TbAl<sub>3</sub>B<sub>4</sub>O<sub>12</sub> (space group R32, #155), temperature: 300, mass of: Al, mass: 69.7 by Boltzmann equation in PET-OMat, on a structure that the potential relaxed and DFT didn't, with Al's mass set to 69.7 -> average lattice thermal conductivity at room temperature from the Boltzmann transport equation (machine-learned potential, mass of one element changed) 7.49 W/m·K, lattice thermal conductivity along the most conductive direction at room temperature from the Boltzmann transport equation (machine-learned potential, atomic mass of one element changed) 8.43 W/m·K, lowest directional κ<sub>L</sub> at room temperature from the phonon Boltzmann transport equation using a machine-learning interatomic potential, with one element's mass modified 7.02 W/m·K, ratio of maximum to minimum directional lattice thermal conductivity at room temperature from the Boltzmann transport equation with a machine learning potential and a modified atomic mass for one element 1.20, directionally averaged lattice thermal conductivity of the isotopically pure crystal at room temperature from the Boltzmann transport equation using a machine-learned interatomic potential, with a modified mass for one element 7.53 W/m·K, mean relative phonon linewidth at room temperature (BTE, machine-learning potential, one element's mass changed) 1.31 %
wolframite-type manganese(II) molybdate (space group P2/c, #13), temperature: 300, mass of: Mn, mass: 96.0 by Boltzmann equation in PET-OMat, on a structure that the potential relaxed and DFT didn't, with Mn's mass set to 96 (remark: without scattering by spins) -> average lattice thermal conductivity at room temperature from the Boltzmann transport equation (machine-learned potential, mass of one element changed) 3.92 W/m·K, lattice thermal conductivity along the most conductive direction at room temperature from the Boltzmann transport equation (machine-learned potential, atomic mass of one element changed) 5.95 W/m·K, lowest directional κ<sub>L</sub> at room temperature from the phonon Boltzmann transport equation using a machine-learning interatomic potential, with one element's mass modified 2.29 W/m·K, ratio of maximum to minimum directional lattice thermal conductivity at room temperature from the Boltzmann transport equation with a machine learning potential and a modified atomic mass for one element 2.60, directionally averaged lattice thermal conductivity of the isotopically pure crystal at room temperature from the Boltzmann transport equation using a machine-learned interatomic potential, with a modified mass for one element 3.93 W/m·K, a-axis lattice thermal conductivity at room temperature (BTE, machine-learned potential, atomic mass of one element modified) 3.51 W/m·K
Mg2TeO5 (space group C2/c), temperature: 300, mass of: Mg, mass: 65.4 by Boltzmann equation in PET-MAD, on a structure that the potential relaxed and DFT didn't, with Mg's mass set to 65.4 -> average lattice thermal conductivity at room temperature from the Boltzmann transport equation (machine-learned potential, mass of one element changed) 8.04 W/m·K, lattice thermal conductivity along the most conductive direction at room temperature from the Boltzmann transport equation (machine-learned potential, atomic mass of one element changed) 9.39 W/m·K, lowest directional κ<sub>L</sub> at room temperature from the phonon Boltzmann transport equation using a machine-learning interatomic potential, with one element's mass modified 7.34 W/m·K, ratio of maximum to minimum directional lattice thermal conductivity at room temperature from the Boltzmann transport equation with a machine learning potential and a modified atomic mass for one element 1.28, directionally averaged lattice thermal conductivity of the isotopically pure crystal at room temperature from the Boltzmann transport equation using a machine-learned interatomic potential, with a modified mass for one element 8.16 W/m·K, mean relative phonon linewidth at room temperature (BTE, machine-learning potential, one element's mass changed) 1.64 %
AlSiSe<sub>3</sub> (space group P-31m, #162), temperature: 300, grain: 20, mass of: Al, mass: 115.0 by Boltzmann equation in PET-MAD, on a structure that the potential relaxed and DFT didn't, with Al's mass set to 115 -> average lattice thermal conductivity at room temperature from the Boltzmann transport equation (machine-learned potential, mass of one element changed) 3.86 W/m·K, lattice thermal conductivity along the most conductive direction at room temperature from the Boltzmann transport equation (machine-learned potential, atomic mass of one element changed) 5.14 W/m·K, lowest directional κ<sub>L</sub> at room temperature from the phonon Boltzmann transport equation using a machine-learning interatomic potential, with one element's mass modified 1.29 W/m·K, ratio of maximum to minimum directional lattice thermal conductivity at room temperature from the Boltzmann transport equation with a machine learning potential and a modified atomic mass for one element 3.99, directionally averaged lattice thermal conductivity of the isotopically pure crystal at room temperature from the Boltzmann transport equation using a machine-learned interatomic potential, with a modified mass for one element 3.90 W/m·K, mean relative phonon linewidth at room temperature (BTE, machine-learning potential, one element's mass changed) 1.68 %
LiMnVO<sub>4</sub> (space group Cmcm, #63), temperature: 300, mass of: Li, mass: 63.5 by Boltzmann equation in PET-OMat, on a structure that the potential relaxed and DFT didn't, with Li's mass set to 63.5 -> average lattice thermal conductivity at room temperature from the Boltzmann transport equation (machine-learned potential, mass of one element changed) 2.63 W/m·K, lattice thermal conductivity along the most conductive direction at room temperature from the Boltzmann transport equation (machine-learned potential, atomic mass of one element changed) 2.94 W/m·K, lowest directional κ<sub>L</sub> at room temperature from the phonon Boltzmann transport equation using a machine-learning interatomic potential, with one element's mass modified 2.05 W/m·K, ratio of maximum to minimum directional lattice thermal conductivity at room temperature from the Boltzmann transport equation with a machine learning potential and a modified atomic mass for one element 1.43, directionally averaged lattice thermal conductivity of the isotopically pure crystal at room temperature from the Boltzmann transport equation using a machine-learned interatomic potential, with a modified mass for one element 2.67 W/m·K, mean relative phonon linewidth at room temperature (BTE, machine-learning potential, one element's mass changed) 5.40 %
dimagnesium diphosphate (space group P2<sub>1</sub>/c, #14), temperature: 300, mass of: Mg, mass: 55.9 by Boltzmann equation in PET-MAD, on a structure that the potential relaxed and DFT didn't, with Mg's mass set to 55.9 -> average lattice thermal conductivity at room temperature from the Boltzmann transport equation (machine-learned potential, mass of one element changed) 2.17 W/m·K, lattice thermal conductivity along the most conductive direction at room temperature from the Boltzmann transport equation (machine-learned potential, atomic mass of one element changed) 2.53 W/m·K, lowest directional κ<sub>L</sub> at room temperature from the phonon Boltzmann transport equation using a machine-learning interatomic potential, with one element's mass modified 1.73 W/m·K, ratio of maximum to minimum directional lattice thermal conductivity at room temperature from the Boltzmann transport equation with a machine learning potential and a modified atomic mass for one element 1.46, directionally averaged lattice thermal conductivity of the isotopically pure crystal at room temperature from the Boltzmann transport equation using a machine-learned interatomic potential, with a modified mass for one element 2.18 W/m·K, mean relative phonon linewidth at room temperature (BTE, machine-learning potential, one element's mass changed) 5.43 %
zinc monoxide (space group Fm-3m, #225), temperature: 300, mass of: Zn, mass: 24.3 by Boltzmann equation in PET-MAD, on a structure that the potential relaxed and DFT didn't, with Zn's mass set to 24.3 -> average lattice thermal conductivity at room temperature from the Boltzmann transport equation (machine-learned potential, mass of one element changed) 20.25 W/m·K, lattice thermal conductivity along the most conductive direction at room temperature from the Boltzmann transport equation (machine-learned potential, atomic mass of one element changed) 20.25 W/m·K, lowest directional κ<sub>L</sub> at room temperature from the phonon Boltzmann transport equation using a machine-learning interatomic potential, with one element's mass modified 20.25 W/m·K, ratio of maximum to minimum directional lattice thermal conductivity at room temperature from the Boltzmann transport equation with a machine learning potential and a modified atomic mass for one element 1.00, directionally averaged lattice thermal conductivity of the isotopically pure crystal at room temperature from the Boltzmann transport equation using a machine-learned interatomic potential, with a modified mass for one element 20.71 W/m·K, mean relative phonon linewidth at room temperature (BTE, machine-learning potential, one element's mass changed) 3.50 %
CaLaAl3O7 (space group P21), temperature: 300, mass of: Ca, mass: 87.6 by Boltzmann equation in PET-MAD, on a structure that the potential relaxed and DFT didn't, with Ca's mass set to 87.6 -> average lattice thermal conductivity at room temperature from the Boltzmann transport equation (machine-learned potential, mass of one element changed) 1.49 W/m·K, lattice thermal conductivity along the most conductive direction at room temperature from the Boltzmann transport equation (machine-learned potential, atomic mass of one element changed) 1.73 W/m·K, lowest directional κ<sub>L</sub> at room temperature from the phonon Boltzmann transport equation using a machine-learning interatomic potential, with one element's mass modified 1.00 W/m·K, ratio of maximum to minimum directional lattice thermal conductivity at room temperature from the Boltzmann transport equation with a machine learning potential and a modified atomic mass for one element 1.74, directionally averaged lattice thermal conductivity of the isotopically pure crystal at room temperature from the Boltzmann transport equation using a machine-learned interatomic potential, with a modified mass for one element 1.49 W/m·K, mean relative phonon linewidth at room temperature (BTE, machine-learning potential, one element's mass changed) 4.68 %
MgSc<sub>2</sub>Te<sub>4</sub> (space group C2/m, #12), temperature: 300, mass of: Mg, mass: 72.6 by Boltzmann equation in PET-MAD, on a structure that the potential relaxed and DFT didn't, with Mg's mass set to 72.6 -> average lattice thermal conductivity at room temperature from the Boltzmann transport equation (machine-learned potential, mass of one element changed) 1.56 W/m·K, lattice thermal conductivity along the most conductive direction at room temperature from the Boltzmann transport equation (machine-learned potential, atomic mass of one element changed) 2.03 W/m·K, lowest directional κ<sub>L</sub> at room temperature from the phonon Boltzmann transport equation using a machine-learning interatomic potential, with one element's mass modified 0.97 W/m·K, ratio of maximum to minimum directional lattice thermal conductivity at room temperature from the Boltzmann transport equation with a machine learning potential and a modified atomic mass for one element 2.09, directionally averaged lattice thermal conductivity of the isotopically pure crystal at room temperature from the Boltzmann transport equation using a machine-learned interatomic potential, with a modified mass for one element 1.57 W/m·K, mean relative phonon linewidth at room temperature (BTE, machine-learning potential, one element's mass changed) 2.97 %
Mg2TiO4 (space group Fd-3m), temperature: 300, mass of: Mg, mass: 50.9 by Boltzmann equation in PET-MAD, on a structure that the potential relaxed and DFT didn't, with Mg's mass set to 50.9 -> average lattice thermal conductivity at room temperature from the Boltzmann transport equation (machine-learned potential, mass of one element changed) 21.61 W/m·K, lattice thermal conductivity along the most conductive direction at room temperature from the Boltzmann transport equation (machine-learned potential, atomic mass of one element changed) 21.61 W/m·K, lowest directional κ<sub>L</sub> at room temperature from the phonon Boltzmann transport equation using a machine-learning interatomic potential, with one element's mass modified 21.61 W/m·K, ratio of maximum to minimum directional lattice thermal conductivity at room temperature from the Boltzmann transport equation with a machine learning potential and a modified atomic mass for one element 1.00, directionally averaged lattice thermal conductivity of the isotopically pure crystal at room temperature from the Boltzmann transport equation using a machine-learned interatomic potential, with a modified mass for one element 22.17 W/m·K, mean relative phonon linewidth at room temperature (BTE, machine-learning potential, one element's mass changed) 1.18 %
Sc<sub>3</sub>In<sub>3</sub>Se<sub>7</sub> (space group P2<sub>1</sub>/m, #11), temperature: 300, mass of: Sc, mass: 114.8 by Boltzmann equation in PET-MAD, on a structure that the potential relaxed and DFT didn't, with Sc's mass set to 114.8 -> average lattice thermal conductivity at room temperature from the Boltzmann transport equation (machine-learned potential, mass of one element changed) 0.91 W/m·K, lattice thermal conductivity along the most conductive direction at room temperature from the Boltzmann transport equation (machine-learned potential, atomic mass of one element changed) 1.51 W/m·K, lowest directional κ<sub>L</sub> at room temperature from the phonon Boltzmann transport equation using a machine-learning interatomic potential, with one element's mass modified 0.50 W/m·K, ratio of maximum to minimum directional lattice thermal conductivity at room temperature from the Boltzmann transport equation with a machine learning potential and a modified atomic mass for one element 3.02, directionally averaged lattice thermal conductivity of the isotopically pure crystal at room temperature from the Boltzmann transport equation using a machine-learned interatomic potential, with a modified mass for one element 0.92 W/m·K, mean relative phonon linewidth at room temperature (BTE, machine-learning potential, one element's mass changed) 2.70 %
MgSc<sub>2</sub>O<sub>4</sub> (space group Fdd2, #43), temperature: 300, mass of: Mg, mass: 50.9 by Boltzmann equation in PET-MAD, on a structure that the potential relaxed and DFT didn't, with Mg's mass set to 50.9 -> average lattice thermal conductivity at room temperature from the Boltzmann transport equation (machine-learned potential, mass of one element changed) 6.56 W/m·K, lattice thermal conductivity along the most conductive direction at room temperature from the Boltzmann transport equation (machine-learned potential, atomic mass of one element changed) 8.83 W/m·K, lowest directional κ<sub>L</sub> at room temperature from the phonon Boltzmann transport equation using a machine-learning interatomic potential, with one element's mass modified 4.54 W/m·K, ratio of maximum to minimum directional lattice thermal conductivity at room temperature from the Boltzmann transport equation with a machine learning potential and a modified atomic mass for one element 1.95, directionally averaged lattice thermal conductivity of the isotopically pure crystal at room temperature from the Boltzmann transport equation using a machine-learned interatomic potential, with a modified mass for one element 6.61 W/m·K, mean relative phonon linewidth at room temperature (BTE, machine-learning potential, one element's mass changed) 1.95 %